Calculated properties

A S substitutional on N (next to 3 Al and 3 Nb) in monoclinic niobium aluminum nitride (Nb2AlN3) in C2/m (substituted fraction x = 1/18) was studied in DFT-PBEsol, where its lattice constant a equals 10.47 Å, its lattice constant b equals 2.963 Å, its lattice constant c equals 8.690 Å, its mean distance from the doped site to its 6 nearest neighbours equals 2.347 Å and its change in volume per atom equals 3.306 %.
A (10-10)-oriented surface of trigonal zirconium niobium nitride (Zr2NbN3) in P-3m1 (11.0 Å thin film) was studied in DFT-PBEsol, where its density of states within about 0.2 eV of the Fermi level equals 0.455 states/eV per atom.
A neutral C antisite on the N site in rhombohedral Hf2Zr2C3N in R3m (32-atom supercell, elemental reference states) was studied in MACE-MPA-0 (machine-learned potential), where its defect formation energy equals 1.77 eV.
Within PBE+D3(BJ), monoclinic Si3Ge3N8 in C2 is found to have a mean electron mass of 0.38 m_e.
HfW2VO8 in Pmm2 was studied in DFT-PBEsol (remark: doubtful), where its energy of formation equals -2.24 eV/atom.
Ta3NbP4 in C2 was studied in DFT-PBEsol, where its density equals 10.18 g/cm³, its mean distance to the nearest neighbour equals 2.512 Å, its lattice constant a equals 4.684 Å, its lattice constant b equals 11.29 Å, its lattice constant c equals 4.684 Å and its β of the conventional cell equals 90.09 °.
Experiment gives AlN (P63mc) an electron affinity of 1.9 eV. B1 AlN (110) (8.6 Å thin film) was studied in PBE+D3(BJ), where its electron affinity equals 3.49 eV.
Within DFT-PBE, the (11-20) surface of In2PAs in R-3m (5.9 Å film) is found to have a density of states within about 0.2 eV of the Fermi level of 0.764 states/eV per atom.